Simulation summary

compound	symmetry	system	theory	remark	¹⁷⁷Hf isotropic hyperfine parameter a_iso [MHz]	¹⁷⁷Hf dipolar HFC A_dip (A∥ = A_iso + 2A_dip) [MHz]
monoclinic HfO2	P2_1/c, No. 14	Hf-site Zr, charge -1, spin 1/2, about C1 symmetry, nucleus: Hf with 7 O at 2.03 to 2.24 Å, 3.34 Å from the atom with the most spin	PBEsol on HSE06 geometries	hardly checked against measurements for such a metal; the orbital term is left out, and may be large; the isotropic part lacks core polarization	-4.30	1.65